First-principles data

Cu-Cu contact between fcc (001) faces with interfacial N at 7 at/nm², stacking from bottom to top, close-packed rows parallel / LAK + Landauer transport (remark: the same calculation in r2SCAN missed its lab check on sharp joins of pure metals; an idealized interface) / RA product 1.21 fΩ m² / mean reflection coefficient for electrons 57.2 % / specific Landauer conductance (per unit area) 0.4740 ×10¹⁵ S/m²
the bcc Mo(110) / Zr-terminated P6/mmm Zr4Al3(10-10) junction, listed from the bottom up, matched at 12:3 surface cells, strained by up to 2.9%, close-packed rows parallel / r²SCAN + Landauer transport (remark: this method missed its lab check on sharp joins of pure metals; an idealized interface) / RA product 3.86 fΩ m² / average probability that an electron coming from the lower Mo is reflected 84.8 % / mean backscattering probability for electrons from the upper Zr4Al3 49.6 % / specific Landauer conductance (per unit area) 0.1742 ×10¹⁵ S/m²
Si substituting for Ti at the asymmetric 82° grain boundary (-1 3 -2)/(-1 0 1) in C54 TiSi2, lowest arrangement found, 9.93 antisite atoms per nm², with a the shortest axis and c the longest / PBEsol + Landauer transport (remark: the same calculation in r2SCAN missed its lab check on pure metals' clean boundaries; a lower structure may exist) / RA product 3.30 fΩ m² / mean reflection coefficient for electrons arriving from the (-1 3 -2) grain 67.4 % / mean reflection coefficient for electrons arriving from the (-1 0 1) grain 68.2 % / specific Landauer conductance (per unit area) 0.2051 ×10¹⁵ S/m²
asymmetric 51.7° grain boundary (6 -8 5)/(2 0 -1) (Σ25) in fluorite CoSi2 / PBEsol + Landauer transport (remark: the same calculation in r2SCAN missed its lab check on pure metals' clean boundaries; may depend on the cell's size; may not be converged) / RA product 1.99 fΩ m² / mean reflection coefficient for electrons arriving from the (6 -8 5) grain 62.4 % / mean reflection coefficient for electrons arriving from the (2 0 -1) grain 61.5 % / specific Landauer conductance (per unit area) 0.3109 ×10¹⁵ S/m²
C11b-MoSi2(110)/F (7.1 nm⁻²)/C11b-MoSi2(110) stack, stacking from bottom to top, close-packed rows parallel / PBEsol + Landauer transport (remark: the same calculation in r2SCAN missed its lab check on sharp joins of pure metals; an idealized interface; sensitive to the cell, as the crystal has few channels; a lower structure may exist) / RA product 13.0 fΩ m² / mean reflection coefficient for electrons 60.4 % / specific Landauer conductance (per unit area) 0.04651 ×10¹⁵ S/m²
twin boundary on the (21-32) plane of hcp Os / PBEsol + Landauer transport (remark: the same calculation in r2SCAN missed its lab check) / RA product 1.05 fΩ m² / mean reflection coefficient for electrons 58.1 % / specific Landauer conductance (per unit area) 0.5504 ×10¹⁵ S/m²
rock-salt TiN(001) / hcp Ru(0001) junction, stack given from the bottom upwards, 11:16 matched surface cells, coherency strain up to 1.5%, azimuthal misorientation 4° between successive crystals' close-packed rows / PBEsol + Landauer transport (remark: the same calculation in r2SCAN missed its lab check on sharp joins of pure metals; an idealized interface; a lower structure may exist) / RA product 1.03 fΩ m² / mean electron reflection coefficient for incidence from the bottom TiN layer 49.5 % / average probability that an electron coming from the upper Ru is reflected 66.5 % / specific Landauer conductance (per unit area) 0.5646 ×10¹⁵ S/m²
bcc W(110) / 6 atomic planes of Ta-terminated anti-CdI2-type Ta2N(0001) / bcc W(110) junction, bottom-up, matched 9:8:9 in-plane cells, ≤ 2.1% lattice strain, aligned close-packed directions / PBEsol + Landauer transport (remark: the same calculation in r2SCAN missed its lab check on sharp joins of pure metals; an idealized interface) / RA product 2.32 fΩ m² / mean reflection coefficient for electrons 67.1 % / specific Landauer conductance (per unit area) 0.2890 ×10¹⁵ S/m²
hcp Ru(0001) / 7.1 Cl atoms per nm² / fcc Rh(111) junction, bottom-to-top order, ≤0.3% strain, close-packed directions aligned / PBEsol + Landauer transport (remark: the same calculation in r2SCAN missed its lab check on sharp joins of pure metals; an idealized interface) / RA product 1.06 fΩ m² / average probability that an electron coming from the lower Ru is reflected 63.1 % / average probability that an electron coming from the upper Rh is reflected 71.0 % / specific Landauer conductance (per unit area) 0.6297 ×10¹⁵ S/m²
twin boundary on the (32-52) plane of hcp Zr / LAK + Landauer transport (remark: the same calculation in r2SCAN missed its lab check; may include another fault beside the boundary; a lower structure may exist; may depend on the cell's size) / RA product 2.34 fΩ m² / mean reflection coefficient for electrons 52.8 % / specific Landauer conductance (per unit area) 0.2259 ×10¹⁵ S/m²
the (113) twin boundary in MnP-type NiSi / PBEsol + Landauer transport (remark: the same calculation in r2SCAN missed its lab check on pure metals' clean boundaries) / RA product 2.08 fΩ m² / mean reflection coefficient for electrons 54.3 % / specific Landauer conductance (per unit area) 0.2613 ×10¹⁵ S/m²
the bcc Mo(110) / CrB-type HfAl(001) junction, listed from the bottom up, matched at 12:5 surface cells, strained by up to 2.6%, close-packed rows parallel / LAK + Landauer transport (remark: the same calculation in r2SCAN missed its lab check on sharp joins of pure metals; an idealized interface) / RA product 2.91 fΩ m² / average probability that an electron coming from the lower Mo is reflected 79.7 % / mean backscattering probability for electrons from the upper HfAl 48.6 % / specific Landauer conductance (per unit area) 0.2205 ×10¹⁵ S/m²
fcc Cu(111) / about 10 Å of melt-quenched Ta / fcc Cu(111) junction, lowest-energy of 3 small models, layers bottom-up, close-packed directions parallel, leads aligned / r²SCAN + Landauer transport (remark: this method missed its lab check on sharp joins of pure metals; a learned potential made the glass; the film is partly ordered) / RA product 2.30 fΩ m² / mean reflection coefficient for electrons 71.9 % / specific Landauer conductance (per unit area) 0.3131 ×10¹⁵ S/m²
the Mo2N (fcc metal with ordered N in half of its octahedral holes)(001) / fcc Cu(111) junction, listed from the bottom up, matched at 3:10 surface cells, strained by up to 1.5%, each crystal's close-packed rows turned from the last one's by 14° / LAK + Landauer transport (remark: the same calculation in r2SCAN missed its lab check on sharp joins of pure metals; an idealized interface; may not be converged) / RA product 2.62 fΩ m² / mean electron reflection coefficient for incidence from the bottom Mo2N layer 66.6 % / average probability that an electron coming from the upper Cu is reflected 75.7 % / specific Landauer conductance (per unit area) 0.2722 ×10¹⁵ S/m²
Σ3 (112)[1-10] symmetric tilt grain boundary in fcc Au / PBEsol+SOC + Landauer transport (remark: the same calculation in r2SCAN missed its lab check) / RA product 0.226 fΩ m² / mean reflection coefficient for electrons 16.3 % / specific Landauer conductance (per unit area) 0.7236 ×10¹⁵ S/m²
[1-210](40-41) symmetric tilt GB (tilt axis, then GB plane) in hcp Ru / r²SCAN + Landauer transport (remark: this method missed its lab check; may not be converged) / RA product 0.611 fΩ m² / mean reflection coefficient for electrons 46.9 % / specific Landauer conductance (per unit area) 0.7674 ×10¹⁵ S/m²
symmetric [001] tilt boundary Σ5(310) in fcc Rh / PBEsol + Landauer transport (remark: the same calculation in r2SCAN missed its lab check) / RA product 0.545 fΩ m² / mean reflection coefficient for electrons 56.1 % / specific Landauer conductance (per unit area) 1.031 ×10¹⁵ S/m²
Σ37 (743)[-111] symmetric tilt grain boundary in bcc Mo / PBEsol + Landauer transport (remark: the same calculation in r2SCAN missed its lab check) / RA product 0.717 fΩ m² / mean reflection coefficient for electrons 47.0 % / specific Landauer conductance (per unit area) 0.6560 ×10¹⁵ S/m²
Σ11 (77-1)/(-5-57)[1-10] asymmetric tilt grain boundary in fcc Ag / PBEsol + Landauer transport (remark: the same calculation in r2SCAN missed its lab check; a lower structure may exist) / RA product 0.190 fΩ m² / mean reflection coefficient for electrons arriving from the (77-1) grain 16.3 % / mean reflection coefficient for electrons arriving from the (-5-57) grain 12.4 % / specific Landauer conductance (per unit area) 0.7545 ×10¹⁵ S/m²
bcc Mo(110) / 7.2 Cl atoms per nm² / hcp Ru(0001) junction, stack given from the bottom upwards, 14:15 matched surface cells, coherency strain up to 1.4%, azimuthal misorientation 11° between successive crystals' close-packed rows / PBEsol + Landauer transport (remark: the same calculation in r2SCAN missed its lab check on sharp joins of pure metals; an idealized interface; a lower structure may exist) / RA product 1.52 fΩ m² / average probability that an electron coming from the lower Mo is reflected 63.2 % / average probability that an electron coming from the upper Ru is reflected 72.9 % / specific Landauer conductance (per unit area) 0.4491 ×10¹⁵ S/m²
Rh/TiN/Rh trilayer of fcc Rh(111) and Ti-terminated rock-salt TiN(111), 7 atomic planes thick, stacking sequence from the bottom, 9:7:9 surface-cell match, coherency strain at most 1.2%, relative azimuthal rotation of close-packed rows between neighbours 19° then 19°, twin relationship between the leads / LAK + Landauer transport (remark: the same calculation in r2SCAN missed its lab check on sharp joins of pure metals; an idealized interface) / RA product 1.63 fΩ m² / mean reflection coefficient for electrons 78.5 % / specific Landauer conductance (per unit area) 0.4813 ×10¹⁵ S/m²
asymmetric 43.2° grain boundary (5 -8 4)/(-10 -2 1) (Σ35) in CsCl-type RuAl / LAK + Landauer transport (remark: the same calculation in r2SCAN missed its lab check on pure metals' clean boundaries; a form of nearly equal energy has another resistance) / RA product 1.60 fΩ m² / mean reflection coefficient for electrons arriving from the (5 -8 4) grain 69.1 % / mean reflection coefficient for electrons arriving from the (-10 -2 1) grain 66.8 % / specific Landauer conductance (per unit area) 0.4251 ×10¹⁵ S/m²
Os(hcp)/Ru(hcp) interface in the (0001)/(0001) orientation, bottom-to-top order, ≤0.6% strain, close-packed directions aligned / LAK + Landauer transport (remark: the same calculation in r2SCAN missed its lab check; an idealized interface) / RA product 0.0856 fΩ m² / average probability that an electron coming from the lower Os is reflected 4.51 % / average probability that an electron coming from the upper Ru is reflected 18.6 % / specific Landauer conductance (per unit area) 1.350 ×10¹⁵ S/m²
Cu substituting for Al at the asymmetric 31° grain boundary (-5 -3 4)/(-3 2 1) in θ-CuAl2, lowest-energy configuration found, 3.63 antisites/nm² / LAK + Landauer transport (remark: the same calculation in r2SCAN missed its lab check on pure metals' clean boundaries) / RA product 1.16 fΩ m² / mean reflection coefficient for electrons arriving from the (-5 -3 4) grain 52.7 % / mean reflection coefficient for electrons arriving from the (-3 2 1) grain 51.2 % / specific Landauer conductance (per unit area) 0.4466 ×10¹⁵ S/m²
[1-10] Σ3 asymmetric tilt GB of face-centered cubic Ir, boundary plane (7 7 -11)/(-5 -5 13) / r²SCAN + Landauer transport (remark: this method missed its lab check; may not be converged) / RA product 0.638 fΩ m² / mean reflection coefficient for electrons arriving from the (7 7 -11) grain 55.0 % / mean reflection coefficient for electrons arriving from the (-5 -5 13) grain 56.7 % / specific Landauer conductance (per unit area) 0.8753 ×10¹⁵ S/m²
the Σ25 (534)[11-2] symmetric tilt grain boundary in CsCl-type IrAl / PBEsol+SOC + Landauer transport (remark: the same calculation in r2SCAN missed its lab check on pure metals' clean boundaries; may not be converged) / RA product 8.82 fΩ m² / mean reflection coefficient for electrons 73.0 % / specific Landauer conductance (per unit area) 0.08281 ×10¹⁵ S/m²
the asymmetric 46.8° grain boundary (1 -12 8)/(14 -3 2) (Σ19) in L12 Al3Sc / r²SCAN + Landauer transport (remark: this method missed its lab check on pure metals' clean boundaries) / RA product 1.71 fΩ m² / mean reflection coefficient for electrons arriving from the (1 -12 8) grain 49.5 % / mean reflection coefficient for electrons arriving from the (14 -3 2) grain 49.9 % / specific Landauer conductance (per unit area) 0.2903 ×10¹⁵ S/m²
the Σ3 (111)[1-10] symmetric tilt grain boundary in bcc Nb / r²SCAN + Landauer transport (remark: this method missed its lab check; a lower structure of the clean boundary exists; may not be converged) / RA product 0.434 fΩ m² / mean reflection coefficient for electrons 44.9 % / specific Landauer conductance (per unit area) 1.034 ×10¹⁵ S/m²
Σ57 (774)[1-10] symmetric tilt grain boundary in bcc W / PBEsol + Landauer transport (remark: the same calculation in r2SCAN missed its lab check) / RA product 1.45 fΩ m² / mean reflection coefficient for electrons 57.1 % / specific Landauer conductance (per unit area) 0.3944 ×10¹⁵ S/m²
asymmetric 35.4° grain boundary (1 -4 1)/(-11 -4 5) (Σ27) in CsCl-type ScAl / PBEsol + Landauer transport (remark: the same calculation in r2SCAN missed its lab check on pure metals' clean boundaries; a lower structure may exist; may depend on the cell's size) / RA product 4.04 fΩ m² / mean reflection coefficient for electrons arriving from the (1 -4 1) grain 60.4 % / mean reflection coefficient for electrons arriving from the (-11 -4 5) grain 60.6 % / specific Landauer conductance (per unit area) 0.1496 ×10¹⁵ S/m²
Σ3 (112)[1-10] symmetric tilt grain boundary in rock-salt TaC / PBEsol+SOC + Landauer transport (remark: the same calculation in r2SCAN missed its lab check on pure metals' clean boundaries) / RA product 1.55 fΩ m² / mean reflection coefficient for electrons 63.1 % / specific Landauer conductance (per unit area) 0.4074 ×10¹⁵ S/m²
Al-Al contact between fcc (111) faces with interfacial F at 8 at/nm², from the lower lead upward, close-packed rows aligned, the leads mutually twinned / LAK + Landauer transport (remark: the same calculation in r2SCAN missed its lab check on sharp joins of pure metals; an idealized interface) / RA product 1.98 fΩ m² / mean reflection coefficient for electrons 73.1 % / specific Landauer conductance (per unit area) 0.3689 ×10¹⁵ S/m²